Calculated properties

PBEsol run on Ag2LaCaAs2 in P-3m1, #164 finished: ρλ perpendicular to the c-axis = 20.09 10⁻¹⁶ Ω m², out-of-plane (c-axis) ρλ product = 48.42 10⁻¹⁶ Ω m², Poisson's ratio (Hill) = 0.284, speed of sound (longitudinal, polycrystalline) = 4.091 km/s, speed of sound (shear waves, polycrystal) = 2.245 km/s, ΘD (elastic) = 264.8 K
r²SCAN run on CuTa in P-6m2, #187, at the lattice parameters of TaAl finished: ρλ perpendicular to the c-axis = 12.68 10⁻¹⁶ Ω m², out-of-plane (c-axis) ρλ product = 11.88 10⁻¹⁶ Ω m²
r²SCAN run on Nb2AlMo in P4/mmm finished: ρλ perpendicular to the c-axis = 10.86 10⁻¹⁶ Ω m², out-of-plane (c-axis) ρλ product = 17.07 10⁻¹⁶ Ω m²
r²SCAN+rVV10 run on AuTaTiC in R3m, #160 finished: ρλ perpendicular to the c-axis = 24.41 10⁻¹⁶ Ω m², out-of-plane (c-axis) ρλ product = 65.37 10⁻¹⁶ Ω m²